Simulation summary

CsBaP7 (#11) | r²SCAN+rVV10 | average volume per atom: 31 A^3/atom
Na2IrF6 (sodium hexafluoroiridate(IV)) (#162) | DFT (r2SCAN) | mass density: 4.92 g/cm³ | energy relative to competing phases: 19 meV atom⁻¹ | cohesive energy: 3.95 eV per atom
CsNaCu6S4 (P-1) | DFT (r2SCAN) | average volume per atom: 18 A^3/atom
PtAu (#160) | DFT (r2SCAN) | average volume per atom: 16 A^3/atom
AgPtAsS2 (#36) | r²SCAN+rVV10 | net magnetic moment μ: 0.0 Bohr magnetons per atom
Ba2TaO3N (#62) | DFT (r2SCAN) | calculated electronic band gap: 3.2 eV
Sr3Cr2Ir2O12 (Pn-3m) | DFT (r2SCAN) | E_form: -2.0 eV per atom
NbNCl (#11) | r²SCAN+rVV10 | net magnetic moment μ: 0.0 Bohr magnetons per atom